O6RuY3 [R-3] | DFT-r2SCAN | elastic constant C15 11.7 GPa
Ca2Sn9Sr [P4/mmm] | DFT-r2SCAN | elastic constant C11 77.0 GPa | elastic constant C12 33.1 GPa | elastic constant C13 33.2 GPa | elastic constant C33 77.6 GPa | elastic constant C44 28.8 GPa | elastic constant C66 28.9 GPa